harmonic transition-state theory on RPBE//rev-vdW-DF2 gives the reaction Ti(CH3)2Cp2* → Ti(CH2)(CH3)Cp2* + H* on Si/Ti-terminated C54-TiSi2(131) (axes a < b < c) (remark: an adsorbate's ring lies on the surface, and has nearly left its metal; the barrier may be too low, as DFT didn't follow the whole path) a log10 of the backward rate constant in s⁻¹ (300 °C, per site at unit coverages) of 13.1.